DFT results

[HSE06] In5Ga3P8 (R3m): volume = 23.7 Å³ per atom